Simulation summary

Crystal; Space group; System; Theory; Remark; Result
CaAl2O4; P21/m; -2.4% uniaxial strain along [100]; PBEsol; -; calculated band gap 5.0 eV
Ca₂SeF₂; I4/mmm; -; PBEsol; -; "hole mass (harmonic mean over directions) 0.682 m_e; shear modulus (Hill average) 28.52 GPa; Young's modulus (Hill average) 74.65 GPa; elastic constant C11 140.7 GPa; elastic constant C12 24.78 GPa"
Ti₃Ag; P6₃/mmc; -; SCAN+rVV10; -; density of states within about 0.4 eV of the Fermi level 1.317 states/eV per atom
LiAg₃I₄; I4̄2m; +3% biaxial strain in the (001) plane; r2SCAN; without LO-TO splitting; highest zone-center phonon 264 cm-1